First-principles data

| Formula | Symmetry | System | Method | Remark | Result |
|---|---|---|---|---|---|
| Hf₀.₅Zr₀.₅O₂ on SiO₂/Si(001) | - | Si atom (bonded to 1 O at 1.68 Å and 3 Si at 2.39 to 2.49 Å; 1.3 Å from the defect's centre; 0.3 Å into the Si from the Si/SiO2 interface at the channel's upper face) at an O vacancy (charge 0; 0.1 Å into the amorphous SiO2 from the Si/SiO2 interface at the channel's upper face) in a stack | HSE06 ΔSCF | atoms' shifts narrowly missed their lab check; one small model of the interface; the frozen core made Si's shifts 12% too large in test molecules | Si 2p core-level binding-energy shift ΔE_B from the average peak position inside the pristine silicon 1.36 eV |
| a-Al₂O₃-coated a-SiO₂ | - | Si atom (bonded to 4 O at 1.56 to 1.76 Å; 3.8 Å from the defect's centre; 0.3 Å into the amorphous Al2O3 from the interface) at an O vacancy with added 2 H (charge +4; 2.4 Å into the amorphous Al2O3 from the interface) in a stack | HSE06 ΔSCF | atoms' shifts narrowly missed their lab check; one small model of the interface; includes a wider rearrangement of the stack; an unsure alignment; atoms move off their sites; the passivant doesn't stay bonded at the defect; the frozen core made Si's shifts 12% too large in test molecules; includes this model's interface dipole | Si 2p XPS peak shift toward higher binding energy from the average position inside the amorphous SiO₂ before the defect is introduced 1.67 eV |
| gaseous SnCl3(OSiMe3) | - | name: trichloro(trimethylsiloxo)tin | binary-encounter-Bethe (BEB) theory on G0W0 levels//ωB97X-D3(BJ) | not checked against measurements | total cross section for ionization by electron impact at 12 eV 0.225 Å²; total cross section for ionization by electron impact at 15 eV 2.97 Å²; total cross section for ionization by electron impact at 20 eV 9.67 Å²; total cross section for ionization by electron impact at 30 eV 18.8 Å²; total cross section for ionization by electron impact at 50 eV 26.0 Å²; total cross section for ionization by electron impact at 70 eV 27.3 Å² |
| wurtzite aluminum nitride | P6₃mc | N on the Al site, q = +1, point group Cs | HSE06 at r2SCAN's lattice | - | ⟨d(N–N)⟩ over 3 N neighbors of the defect N 1.448 Å |
| HfZrO4 | P-1 | Ce on Hf's site, an ordered alloy | HSE | - | nearest-neighbor Ce-O distance (charge state 0) 2.13 Å; displacement of Ce from the lattice site in charge state 0 0.06 Å; nearest-neighbor Ce-O distance (charge state -1) 2.22 Å; displacement of Ce from the lattice site in charge state -1 0.09 Å |
| the reaction CH3CH2I* → CH3CHI* + H* on Rh(111) precovered with 3.0 PF3 per nm² | - | 1.01 nm² cell | r2SCAN+rVV10//rev-vdW-DF2 | the same calculation in rev-vdW-DF2 missed its lab check on clean surfaces' barriers; the barrier may be too high, as the path starts above the reactants' lowest state; only an estimate, as no saddle converged; the slab's lower magnetic state isn't used; a reactant or product has no intact minimum; the clean surface's value is doubtful; further bonds break past the saddle | change in apparent activation energy relative to the clean surface, both measured from the gas phase 0.41 eV |
| Mo(110) (clean surface) | - | surface Mo atom (bonded to 10 Mo, and to Cl of the adsorbate; level with the adsorbate-free surface's top heavy atom; one of 7 alike) beside reacted NbCl5 (split into Cl2Nb (on Mo) and 3 × Cl (on Mo)), at a coverage of 0.89/nm² | r2SCAN ΔSCF on r2SCAN+rVV10 geometries | its lab check passed, but had no case like this; other products may be lower | E_B(Mo 3d5/2) (E_F = 0, calibrated to one experimental line) 227.75 eV; Mo 3d5/2 relative binding energy (substrate line set to zero) -0.15 eV; initial-state contribution to the Mo 3d5/2 core-level shift relative to the substrate peak -0.01 eV; final-state contribution to the Mo 3d5/2 core-level shift relative to the substrate peak -0.14 eV |
| palladium adatom on aluminum (111) | - | - | transition-state theory on RPBE with r2SCAN+rVV10's prefactor | the same calculation in r2SCAN+rVV10 missed its lab check on barriers; only a scale, as the barrier is under 3 kT | per-path rate constant for hopping in the lowest-barrier direction at 25 °C 1.7e+11 s⁻¹; per-path rate constant for hopping in the lowest-barrier direction at 100 °C 2.8e+11 s⁻¹; per-path rate constant for hopping in the lowest-barrier direction at 250 °C 5.2e+11 s⁻¹; per-path rate constant for hopping in the lowest-barrier direction at 400 °C 7.4e+11 s⁻¹ |
| amorphous In-Ga-Zn-O (In:Ga:Zn = 1:3:6) | - | O atom (bonded to 1 In and 3 Zn; 3.37 Å from the defect) at an O vacancy holding one H (charge -1; as H on metal; the missing O was bonded to 1 Ga and 3 Zn; nearest metals Ga at 1.8 Å, Zn at 2.0 Å, Zn at 2.0 Å, Zn at 2.6 Å and In at 3.3 Å) | r²SCAN | not checked against measurements; a learned potential made the glass; it may ionize in a larger cell; metals trap two of the electrons, and in HSE06 such forms are almost never as stable as charge +1; without the cell's charged background, about 0.2 eV higher per unit of positive charge; with the core hole its sign may differ | O 1s BE shift (initial state only) vs. mean O BE of the defect-free film -0.27 eV; change in the atom's initial-state O 1s binding energy on introducing the defect 0.03 eV |
| 3C-silicon carbide | - | N substituting for C next to an interstitial H atom, 3C polytype, charge 0, C2v symmetry, local vibrational mode: the 3rd highest of 4 | RPBE at r2SCAN's lattice | - | harmonic vibrational frequency 1341 cm⁻¹ |
| amorphous In-Ga-Zn-O (In:Ga:Zn = 1:1:4) | - | Zn atom (bonded to 5 O at 1.98 to 2.16 Å), no defects, quench #5 | r2SCAN with semicore states | such values missed their lab check; a learned potential made the glass | ⁶⁷Zn quadrupolar coupling constant C_Q -11.6 MHz |
| tetragonal (P42/nmc) Hf0.5Zr0.5O2 with Mg on 6.25% of the cation sites and compensating vacancies on 3.12% of the O sites | - | clamped to the polar phase's (001) plane at 0% biaxial strain, in its own lowest orientation, one quasi-random Hf15Zr15Mg2O62 cell | r2SCAN+rVV10 | - | mean bond distance of Mg to its bonded neighbours 2.049 Å |
| reaction Ir(EtCp)(cod)(g) + 26/5 N2H4(g) → Ir(s) + 52/5 HCN(g) + 13/2 H2(g) + 23/5 CH4(g) | - | cod: 1,5-cyclooctadiene | CCSD(T) with measured sublimation enthalpies | - | ΔH_r at 298 K 3.90 eV |
| amorphous phase of Si₄O₅N₂ | - | reaction Si-N + HCl → Si-Cl + H-N of one molecule with one Si-N bond, single site selected for low E_TS, d(Si–N) = 1.75 Å, attacked Si bonded to 2 O + 2 N, leaving N to 3 Si, ∠Si–N–Si = 115° and 129° from this bond | r2SCAN+rVV10 | this method missed its lab check on reaction energies; a learned potential made the glass; the attacked bond doesn't fully break | E(product) − E(empty glass) − E(free molecule) -0.24 eV |
| Al(acac)(CH₃)₂* dissociating to Al(acac)(CH₃)* + CH₃* at Cu(111) | - | acac: acetylacetonate | RPBE//rev-vdW-DF2 | this method puts whole depositions too far uphill | ΔE of reaction with adsorbates at infinite separation 0.40 eV |
| C-type yttrium oxide | - | Ge substituting for Y, charge 0, spin 1/2, on the Y site with 6 O at a mean 2.28 Å, about C3 symmetry, nucleus: Y with 6 O at 2.18 to 2.36 Å, 4.22 Å from the atom with the most spin, mean of 3 alike | PBEsol on HSE06 geometries | this charge is never the stable one; the isotropic part lacks core polarization | isotropic hyperfine constant a of yttrium-89 -0.62 MHz; Y-89 axial HFCC b (A∥ = a_iso + 2b) -0.09 MHz |
| aqueous Si-O scission with the H₃PO₄/H₃O⁺ pair as the etchant (Si(OSiH₃)F₂-OSiH₃ cluster for SiO₂) | - | associative route in 1 M pre-associated etchant with 3 extra explicit solvent waters | ωB97M-V/SMD//B3LYP-D4 | this method missed its lab check; the change with temperature is unreliable | Δ‡G at 80 °C (greatest increase from the reactants or any preceding local minimum) 81.9 kJ mol⁻¹; log10 of the Eyring rate constant per bond (s⁻¹) at 80 °C and 1 M preassociated etchant 0.7; Δ‡G at 160 °C (greatest increase from the reactants or any preceding local minimum) 99.2 kJ mol⁻¹; log10 of the Eyring rate constant per bond (s⁻¹) at 160 °C and 1 M preassociated etchant 1.0 |
| shorted FeCAP made of (001)-oriented Pca21 HfO₂ and Mo(110) electrodes | - | 8 cation planes thick, bcc Mo strained to fit the film, abrupt single-domain model, polarization counted from cubic fluorite, with 1 O added for each outermost cation at its top interface, polarized toward the top interface | r2SCAN+rVV10 | not checked against measurements | polarization along the film normal for the mid-film structure at zero electric field, with respect to cubic fluorite 54.6 μC/cm²; D at the film center 54.7 μC/cm²; out-of-plane strain ε_33 at the film's midplane (reference: bulk at the same in-plane lattice) 0.0 %; mean bulk cation–anion polar displacement along the out-of-plane direction 0.29 Å |
| protolytic elimination of HF from IrH₂F₄ + H₂ to form IrH₃F₃ in the gas phase | - | - | PBE0-D3(BJ)//ωB97X-D3(BJ) | the same calculation in ωB97M-V missed its lab check on transition metals' reaction enthalpies; a species has a lower, rearranged form; strong spin-orbit coupling is left out; a species is a high-lying quartet, not what would really form | molar reaction enthalpy Δ_rH at T = 298 K 46.9 kJ mol⁻¹ |
| initially bare Ge(100), with buckled dimers (p(2×2)), after adsorbing 9.4 S per nm² | - | removal of one surface atom as GeS(g), 1.28 nm² cell | rev-vdW-DF2//r2SCAN+rVV10 | not checked against measurements; a rebuilt layer, which a real surface needn't reach; an upper bound | E_rem, lowest value among the sites found, any ligands sourced from the surface 2.45 eV |
| Al₂O₃ on In₀.₅Ga₀.₅As(001) with As termination | - | As atom (bonded to 1 Ga at 2.42 Å, 1 Al at 2.47 Å and 1 In at 2.66 Å; 5.5 Å from the defect's centre; 1.0 Å into the In0.5Ga0.5As from the interface) at a regular As-As bond with added 2 H (charge 0; 1.2 Å into the In0.5Ga0.5As from the interface) in a stack | HSE06 ΔSCF | atoms' shifts narrowly missed their lab check; one small model of the interface; the alloy is an ordered stand-in; atoms move off their sites | ΔE_B(As 3d) relative to the same atom in the defect-free system 0.24 eV |
| wurtzite gallium nitride | P6₃mc | Ca substituting for Ga next to Sn substituting for Ga, charge +1, spin 1/2, about C1 symmetry, nucleus: Ca with 5 N at 2.19 to 2.96 Å, part of the defect, 2.24 Å from the atom with the most spin | r2SCAN on HSE06 geometries | - | quadrupole coupling constant e²qQ/h of ⁴³Ca -2.21 MHz; spin-up minus spin-down electron count in the atom's Voronoi cell 0.038 electrons |
| amorphous In-Ga-Zn-O (In:Ga:Zn = 2:3:1) | - | In atom (bonded to 6 O at 2.12 to 2.32 Å), no defects, quench #5 | LAK on r2SCAN geometries | such values missed their lab check, which had only other elements; a learned potential made the glass | ¹¹⁵In quadrupolar coupling constant C_Q 197 MHz |
| cleavage of the Si–O bond of a Si(OH)₂-O unit in the ring cluster Si(OH)₂O(SiH₂O)₃ (modelling SiO₂) by H₂PO₄⁻ in aqueous solution | - | 3 additional explicit water molecules, 1 M etchant, associative mechanism | ωB97M-V/SMD//B3LYP-D4 | this method missed its lab check | Δ‡G at 25 °C (greatest increase from the reactants or any preceding local minimum) 68.5 kJ mol⁻¹; log10 of the Eyring rate constant per bond (s⁻¹) at 25 °C and 1 M etchant 0.8; common logarithm of the per-bond second-order rate constant k_2 in L mol⁻¹ s⁻¹ (Eyring theory, 25 °C, infinite dilution) 0.8 |
| beta-gallium oxide | C2/m | Be substituting for Ga, charge 0, spin 1/2, on the Ga site with 4 O at a mean 1.84 Å, about Cs symmetry, nucleus: Ga with 6 O at 1.92 to 2.09 Å, 2.09 Å from the atom with the most spin, mean of 2 alike | PBEsol on HSE06 geometries | the isotropic part lacks core polarization | isotropic hyperfine parameter a(⁶⁹Ga) -54.8 MHz; dipolar hyperfine coupling T(⁶⁹Ga) (A∥ = A_iso + 2T) -0.91 MHz |
| C on Si's site near the interface of SiO2 on the polar faces of 4H-SiC | - | 5.2 Å into the amorphous SiO2 from interface 2, the C face, (000-1), of 4H-SiC against SiO2, at a site bonded to 4 O | HSE | one site in one model; one charge is only metastable; not converged with the cell's size; this method missed its lab check | Fermi level above the 4H-SiC VBM at which charge states 0 and -2 have equal formation energy 3.97 eV; 0/-2 transition level below the CBM of 4H-SiC -0.83 eV; 0/-2 trap level above the valence band edge of amorphous SiO₂ 6.12 eV; trap depth below the conduction band of amorphous SiO₂, 0/-2 transition 1.35 eV |
| beta-Si3N4 | P63/m | Rh on Si's site, charge +1, no free-carrier scattering, averaged over directions | r2SCAN + T-matrix and Boltzmann transport | this method missed its lab check on dopants that give free carriers; the defect's scattering is probably a little low; may not be converged in the phonon mesh; this method makes the pure crystal's conductivity far too high | lattice thermal conductivity κ_L (300 K, 1e17 defects/cm³) 203 W/mK; phonon thermal conductivity at 300 K and a defect density of 1 × 10¹⁸ cm⁻³ 192 W/mK; lattice thermal conductivity (LTC) with 1 × 10^19 defects/cm^3 at T = 300 K 142 W/mK; lattice thermal conductivity κ_L (300 K, 1e20 defects/cm³) 62.8 W/mK |
| the aqueous conversion of [Pt(C3H3O4)(H2O)3]⁺ (square planar, singlet, ligand bound by 1 carboxyl O, protonated at carboxyl O) to [Pt(C3H3O4)(H2O)2]⁺ (square planar, singlet, ligand bound by 2 carboxyl O, protonated at carboxyl O) | - | balanced by liquid water; ligand, in any protonation state: malonate | r2SCAN-D4/SMD//B3LYP-D4 with no outer waters | not checked against measurements | standard Gibbs energy difference (products − reactants) at 25 °C 2.9 kJ mol⁻¹ |
| amorphous InGaZnO₄ surface model (OH coverage = 6.9 nm⁻²) | - | band of the antisymmetric C-H stretch of CH3 bonded to Si (6 modes per cell) at the reacting site after the step O-H* + SiMe3(NMe2) → O-SiMe3* + HNMe2, simulation cell of 1.2 nm² | rev-vdW-DF2 | such values missed their lab check in r2SCAN+rVV10; one small patch, and a learned potential made the glass; the product may have lower forms | harmonic band position averaged over modes with intensities as weights 3004 cm⁻¹ |
| rock-salt magnesium oxide | - | B substituting for Mg next to B substituting for Mg, charge -1, C2v symmetry, local vibrational mode: the 2nd highest of 5, shared by the defect's B and B | RPBE at r2SCAN's lattice | its lab check passed, but had no case like this | harmonic vibrational frequency 974 cm⁻¹ |
| amorphous ternary oxide containing indium and zinc in a mole ratio of 1 to 5 | - | O atom (bonded to 4 Zn at 1.89 to 2.18 Å), no defects, quench #4 | LAK on r2SCAN geometries | such values missed their lab check; a learned potential made the glass | ¹⁷O QCC (C_Q) -2.08 MHz |
| amorphous phase of Hf₂Si₂O₅N₂ | - | reaction Hf-N + H2 → Hf-H + H-N of one molecule with one Hf-N bond, local geometry of one 2.01 Å bond selected for an energetically low transition state: target Hf linked to 3 O and 2 N, outgoing N to 4 Hf with back bonds at 96°, 103° and 151° to the reacting bond | r2SCAN on r2SCAN+rVV10 geometries | barely checked against measurements; a learned potential made the glass; probably about 0.2 eV too low, to judge by coupled cluster on molecules; the search is unsure in glasses with a metal; the attacked bond doesn't fully break | transition-state energy relative to the gas-phase molecule and pristine glass 0.61 eV; ΔE‡ relative to the molecule's lowest minimum beside the bond 0.42 eV |